Simulation summary

theta-Al2O3, Mg replacing Al (Mg_Al), charge +1, spin 1, on the Al site with 6 O at a mean 1.93 Å, about Cs symmetry, nucleus: Mg with 6 O at 1.94 to 2.12 Å, part of the defect, 2.11 Å from the atom with the most spin / HSE06 hybrid DFT (remark: the isotropic part lacks core polarization) / smallest-magnitude principal value of the ²⁵Mg hyperfine tensor: 1.66 MHz / principal value of A(²⁵Mg) with the second-largest magnitude: 1.84 MHz / largest-magnitude principal value of the ²⁵Mg hyperfine tensor: 2.12 MHz